Formula	Symmetry	Case	Functional	Remark	Result
Pt3Ag2	R-3m, #166	(10-11) surface, thickness t = 7.2 Å	DFT (PBEsol)	-	density of states within about 0.2 eV of the Fermi level 1.121 states/eV per atom
ordered ZrSe1.5Te0.5	-	V(Zr)^0 defect (next to 5 Se and 1 Te) in a sheet, periodic cell with 24 atoms	r2SCAN+rVV10	-	calculated widest gap near the Fermi level 1.212 eV; calculated gap between filled and empty levels 1.212 eV
Ca3Ga2Ge2	Immm, #71	-	MACE-MPA-0 (machine-learned potential)	-	bulk modulus 46 GPa
Ag2Co6CuIrAl6	I4mm, #107	-	r2SCAN meta-GGA	-	volume 13.3 Å³ per atom
In3Ga2P4Sb	Cm	(010) surface, 4.1 Å film	HISS	-	electron affinity 3.43 eV
Ir3PtAl4	P4/mmm, #123	(110) surface, thickness t = 4.1 Å	DFT (PBEsol)	-	surface energy 2.37 J/m²
InGa2As2Sb	Imm2	(100) surface, 6.3 Å film	PBEsol+D3	doubtful: it includes the strain energy of another functional's geometry	surface energy 0.76 J/m²
CaZnGe	P-6m2	neutral Ca vacancy (site 1 of 2), 36-atom cell, from the pure elements	DFT (PBEsol)	-	formation energy 3.07 eV
Zn2SiF8	C2/m, #12	(010) surface, thickness t = 9.7 Å	r2SCAN+D3(BJ)	-	calculated smallest direct gap 4.603 eV
Ba4AgIn	P4/mmm, #123	(101) surface, thickness t = 15.9 Å	rev-vdW-DF2	doubtful: it includes the strain energy of another functional's geometry	surface energy 0.54 J/m²
Mg3La4	Cmmm, #65	-	r2SCAN meta-GGA	-	density of states within about 0.4 eV of the Fermi level 1.339 states/eV per atom
Zr4NiP	P4/mcc, #124	-	HSEsol	-	density of states within about 0.4 eV of the Fermi level 0.634 states/eV per atom
CaHe2ZrF6	Fm-3m, #225	(110) surface, thickness t = 12.1 Å	HSE12	-	ionization energy 10.76 eV
LaCo2B2	I4/mmm, #139	(100) surface, thickness t = 7.1 Å	r2SCAN meta-GGA	-	surface energy 2.35 J/m²
Sr2AgCu3P4	P-4m2, #115	-	HSE06 hybrid DFT	-	density of states within about 0.4 eV of the Fermi level 0.279 states/eV per atom
Ti2Al	P-62m	(10-10) surface, 17.3 Å film	MEAM (force field)	-	surface energy 1.90 J/m²
ordered Cd0.4Zn0.6S0.4Se0.6	Imm2, #44	(100) surface, thickness t = 8.0 Å	HSE06 hybrid DFT	-	ionization energy 6.30 eV
Zr4AuIn3	P4/mmm	(110) surface, 11.0 Å film	HSE06 hybrid DFT	doubtful: it includes the strain energy of another functional's geometry	surface energy 1.45 J/m²
Ba4BiSe2	I4_1/amd, #141	I(Se) defect, sublattice concentration 1/8	vdW-DF2	doubtful: it includes the strain energy of another functional's geometry	substitution energy 1.22 eV
ScPdCuSn	F-43m	(110) surface, 9.1 Å film	BLYP	-	work function 3.47 eV
PtN2	Pa-3	-	DFT (PBEsol)	-	calculated widest gap near the Fermi level 1.608 eV; calculated gap between filled and empty levels 1.608 eV
La2AsTe	P4/mmm	(110) surface, 6.3 Å film	DFT (PBEsol)	-	surface energy 0.56 J/m²
LaOH	F-43m, #216	(110) surface, thickness t = 9.9 Å	HSE06 hybrid DFT	-	electron affinity 0.81 eV
ordered Ta0.125Nb0.875	I4/mmm, #139	(100) surface, thickness t = 11.6 Å	r2SCAN meta-GGA	-	density of states within about 0.2 eV of the Fermi level 1.384 states/eV per atom
PtTe	P4_2/mmc, #131	(101) surface, thickness t = 10.2 Å	HISS+SOC	-	electron affinity 4.68 eV
ordered Cd0.75Zn0.25S	R3m, #160	(11-20) surface, thickness t = 8.1 Å	HISS	-	ionization energy 7.00 eV
VNi2Si3	P-4m2, #115	Bi(Si) defect (site 1 of 3), x_Bi = 8.33%	r2SCAN meta-GGA	doubtful	net spin moment of the cell 5.001 μB; largest spin moment on one atom 1.170 μB
BaIr2BAs	I4mm, #107	Ge(As) defect, sublattice concentration 1/5	r2SCAN meta-GGA	-	lattice constant a 3.998 Å; lattice constant c 12.14 Å; mean distance from the doped site to its 4 nearest neighbours 2.465 Å; change in volume per atom -0.065 %
CaFe2SiP	I4mm, #107	-	DFT (PBEsol)	-	density of states within about 0.4 eV of the Fermi level 0.790 states/eV per atom
KCrO2 (potassium chromite)	P6_3/mmc, #194	(11-20) surface, thickness t = 7.6 Å	DFT-LDA	not the ground state	magnetic moment 0.75 μB per atom
NaAlP2Se6	-	V(Na)^0 defect in a sheet, periodic cell with 40 atoms	WC	-	work function 6.05 eV
Pd4AuSn	C2/m, #12	(100) surface, thickness t = 12.5 Å	DFT (PBEsol)	-	calculated band gap 0.00 eV